First-principles data

At the LDA level, a freestanding sheet of ordered Sn$_{0.5}$Si$_{0.5}$SSe (remark: doubtful) shows an electron affinity (EA) of 6.14 eV.
According to PBEsol, a freestanding sheet of GeBi$_{2}$Te$_{4}$ (remark: doubtful) has an electron affinity (EA) of 4.82 eV.
At the r2SCAN level, a freestanding sheet of InBr shows an electron affinity (EA) of 2.45 eV.
According to PBEsol, a sheet of SnPtSSe3 (remark: doubtful) has an electron affinity (EA) of 4.68 eV.